Compound  Case  Method  Remark  Result
4H-SiC(0001), with one H on each top Si atom  RuO4 adsorbed, 0.98 nm² cell  r²SCAN+rVV10  on the hexagonally stacked one of this polytype's two terraces  adsorption-induced change in cell dipole moment, positive with the positive end outward -0.03 e Å; zero-point energy (ZPE) contribution to the adsorption energy 0.01 eV
(0001) surface of β-Si3N4 terminated by NH2 (6.0 nm⁻²) and NH (6.0 nm⁻²)  etch step (*N)2(*NH)Si(CH3) + HF(g) + H2O(g) → (*N)2(*NH)SiF + CH4(g) + H2O(g) (HF replacing CH3, with H2O as the proton's relay), 1.50 nm² cell  r²SCAN+rVV10  -  change in outward dipole moment per cell after the reaction step and removal of any gaseous product, relative to the surface before the step -0.17 e Å
the reaction Ta(NH2)(HI)I3* → Ta(NH2)I3* + HI* on N-terminated ε-TaN(10-11)  -  r²SCAN+rVV10//rev-vdW-DF2  this method puts whole depositions too far uphill  reaction energy relative to isolated adsorbed species, without coadsorbate interactions -1.24 eV
isolated Ru adatom on Ru(0001) with 0.25 ML of Au substituted into the surface layer  -  r²SCAN+rVV10  the slab's magnetism may be an artefact; the added element's arrangement is assumed  nearest-neighbour distance to Ru at the saddle point for the most facile hop 2.32 Å; height above the topmost atom of the clean surface at the saddle point of the lowest-barrier hop 1.78 Å; Bader charge at the saddle point of the lowest-barrier hop 0.21 e; absolute Hirshfeld spin moment of the adatom at the saddle point of the easiest hop 2.51 μB
slab of Si(111) whose top-layer atoms are each capped with one H  etch step (*Si)3Si• + HBr(g) → (*Si)3SiBr + H(g) (the dangling bond taking Br from HBr), 1.15 nm² cell  transition-state theory on r²SCAN+rVV10  this method missed its lab check on barriers; semilocal DFT tends to lower or remove radicals' barriers  log10 of the rate of passage through the TS in s⁻¹ per free site from the gas-phase reactant at 1 Torr and 25 °C 1.7; log10 of the rate of passage through the TS in s⁻¹ per free site from the gas-phase reactant at 1 Torr and 250 °C 2.7; log10 of the rate of passage through the TS in s⁻¹ per free site from the gas-phase reactant at 1 Torr and 600 °C 3.4; log₁₀ of the surface reaction rate constant k (s⁻¹) from the adsorbed state at 25 °C 6.0; log₁₀ of the surface reaction rate constant k (s⁻¹) from the adsorbed state at 250 °C 9.4; log₁₀ of the surface reaction rate constant k (s⁻¹) from the adsorbed state at 600 °C 11.2
adlayer of NH2 on the Al termination of RuAl(100)  1.07 nm² cell  optB88-vdW//rev-vdW-DF2  not checked against measurements; the surface itself rearranges  average formation energy per adsorbate with respect to NH3 and H2 gases, 9.3 adsorbates/nm² -0.92 eV; average formation energy per adsorbate with respect to NH3 and H2 gases, 11.2 adsorbates/nm² -0.81 eV; average formation energy per adsorbate with respect to NH3 and H2 gases, 13.0 adsorbates/nm² -0.51 eV; average formation energy per adsorbate with respect to NH3 and H2 gases, 14.0 adsorbates/nm² -0.34 eV
gas-phase metathesis of InF3 with SiH3N(CH3)2 to form In(N(CH3)2)F2 and SiH3F  -  ωB97X-D3(BJ)  -  entropy of reaction at 298 K and 1 bar 1.0 J/(mol K); ZPE contribution to the enthalpy of reaction -0.5 kJ mol⁻¹
gas-phase dissociative electron attachment e⁻ + WO(OMe)2 → WO(OMe)⁻ + OCH3  -  B2GP-PLYP-D3(BJ)//ωB97X-D3(BJ)  not checked against measurements; a ground state's spin is unsure  thermochemical threshold E_th(0 K) 3.71 eV
gas-phase reaction Ni(EtCp)2 → Ni(EtCp)(CH3) + cyclo[C(CH2)CHCHCHCH]  -  r²SCAN-D4//PBE0-D3(BJ)  not checked against measurements  reaction enthalpy Δ_rH at T = 298 K 259.2 kJ mol⁻¹
TiO2:Ge (rutile, 1 Ge_Ti in 8 f.u.)  (001) film at +2% biaxial strain, space group P-1, the ideal rutile cell's axes a ≤ b  PBEsol on r²SCAN+rVV10 geometries  not checked against measurements  average oxygen Born charge along a -2.79 e; mean Born effective charge Z*_bb of O -2.80 e; mean O Born charge Z* parallel to the c axis -3.56 e
free-standing (100) slab of tetragonal (P42/nmc) ZrO2 with 8 cation layers  indexed on a 3.6 × 3.6 × 5.2 Å cell, with 3 × (O replaced by NH) on each face per 37 Å² cell  one-shot HSE06 on r²SCAN+rVV10 orbitals and geometries  not checked against measurements; it may have no barrier to the lower form; sensitive to the arrangement of H; only metastable; the k-mesh can miss a band edge  ionization potential (IP) at the face with the higher vacuum level 5.45 eV; ionization energy of the surface with the lower vacuum level 5.36 eV; E_vac − E_CBM at the surface with the higher vacuum level 0.80 eV; electron affinity of the surface with the lower vacuum level 0.72 eV; theoretical energy gap (counting any surface states) 4.7 eV
Co(CO)3(NO)⁻(g) → Co(CO)3(g) + NO⁻(g)  -  ωB97M-V//ωB97X-D3(BJ)  not checked against measurements; spin-contaminated  dissociation energy D_0 2.59 eV
Mo2N (fcc metal with ordered N in half of its octahedral holes)(001) / bcc Mo(110) junction  listed from the bottom up, matched at 3:8 surface cells, strained by up to 2.4%, each crystal's close-packed rows turned from the last one's by 8°  DFT-PBEsol  the same calculation in r2SCAN missed its lab check; an idealized interface  work of adhesion between Mo2N (bottom) and Mo (top) 3.91 J m-2
clean (111) facet of Cu  tetrakis(dimethylamido)hafnium adsorbed on a full inhibitor layer of (dimethylamino)dimethyl(octyl)silane (bound by SiMe2(nOct)(NMe2) → SiC12H28N* + ½ H2; 1.3 per nm²), less one molecule per cell,, 1.48 nm² cell  r²SCAN+rVV10  not checked against measurements  E_ads of the molecule (negative = bound) -1.58 eV
CO2 adsorbed on bare Ge(100), with buckled dimers (p(2×2))  coverage 0.78 per nm², intact  RPBE-D3//r²SCAN+rVV10  the same calculation in r2SCAN+rVV10 missed its lab check  ΔE_ads (negative means binding) -0.23 eV
Hf(MeCp)2Me(OMe) adsorbed on amorphous Al2O3 with 7.2 OH per nm²  coverage 0.45 per nm², intact  RPBE-D3//r²SCAN+rVV10  not checked against measurements; one small patch, and a learned potential made the glass; the surface is metastable, as it has a lower form; a bond of the surface opens  ΔE_ads (negative means binding) -1.27 eV